{"formula": "SnCd₃Se₂Te₂", "sg": "P4mm", "case": "+0.8% uniaxial strain along [110]", "xc": "GGA-PBE", "density of states within about 0.2 eV of the Fermi energy [states/eV per atom]": 0.252}